First-principles data

Q: What does MACE-MPA-0 (machine-learned potential) give for a Bi atom occupying a Si lattice site in ordered Ge₀.₈Si₀.₂ in I4̄m2 (sublattice concentration 1/6)?
A: The substitutional energy is 0.85 eV.

Q: What does SevenNet-l3i5 (machine-learned potential) give for a N atom occupying a Ge lattice site in ordered Si₀.₅Ge₀.₅ in P6̄m2 (+0.8% (0001) epitaxial strain, dopant fraction 1/18)?
A: The substitutional energy is 0.69 eV.

Task: estimate the PBE result for Al substituting for In in YScInN3 in Imm2 (1 in 5).
Answer: substitutional energy -1.98 eV

Q: What does SevenNet-l3i5 (machine-learned potential) give for a C atom occupying a N lattice site (site 2 of 7) in Y₃Sc₂Al₂N₇ (yttrium scandium aluminum nitride) in R3m (sublattice concentration 1/21)?
A: The substitutional energy is 2.79 eV.

Task: estimate the r2SCAN result for a Bi atom occupying a Sb lattice site in Ge₂SbGaTe₄Se in P3m1 (sublattice concentration 1/4) (remark: doubtful: it includes the strain energy of another functional's geometry).
Answer: substitutional energy -0.26 eV

Q: What does MACE-MPA-0 (machine-learned potential) give for an Al atom occupying a Cd lattice site (next to 3 Se and 1 Te) in ordered CdSe₀.₅Te₀.₅ in R3m (sublattice concentration 1/14)?
A: The substitutional energy is 0.29 eV.

Q: What does LDA give for Ta substituting for Hf in D023 HfAl3 in I4/mmm (1 in 10)?
A: The substitutional energy is 0.74 eV.

Q: What does SevenNet-0 (machine-learned potential) give for Au substituting for Pt in PtPdSi2 in Pmc21 (1 in 8)?
A: The substitutional energy is 1.47 eV.

Q: What does PBEsol give for a Ru atom occupying a Co lattice site in TaMoCo₄ intermetallic in F4̄3m (sublattice concentration 1/16)?
A: The substitutional energy is 0.37 eV.

Task: estimate the r2SCAN result for an Al atom occupying a Si lattice site (site 2 of 2) in SnSi₅C₆ in P31m (sublattice concentration 1/15).
Answer: substitutional energy 1.33 eV

Q: What does PBE give for a P atom occupying a N lattice site in In₄AsN₃ in P4̄3m (sublattice concentration 1/12)?
A: The substitutional energy is -0.84 eV.

Task: estimate the r2SCAN result for a P atom occupying an O lattice site (site 4 of 4) in ordered Mg₀.₈₇₅Zn₀.₁₂₅O in P2/m (sublattice concentration 1/16) (remark: doubtful).
Answer: substitutional energy 10.06 eV

Task: estimate the PET-OMAD-S (machine-learned potential) result for a Se atom occupying a P lattice site in ordered AlP₀.₅As₀.₅ in R3m (sublattice concentration 1/7).
Answer: substitutional energy -0.28 eV

Q: What does PBE+D3 give for a Se atom occupying a S lattice site (4-fold site) in Cs₂S₃ (cesium sulfide) in Cc (sublattice concentration 1/18) (remark: doubtful: it includes the strain energy of another functional's geometry)?
A: The substitutional energy is 0.07 eV.

Task: estimate the MACE-MPA-0 (machine-learned potential) result for Ga substituting for Sb in Hf3Sb in P63/mmc (1 in 6).
Answer: substitutional energy 0.09 eV

Task: estimate the PBEsol result for Ag substituting for Hg (site 1 of 2) in CdHg4Te5 in F222 (1 in 12).
Answer: substitutional energy 0.56 eV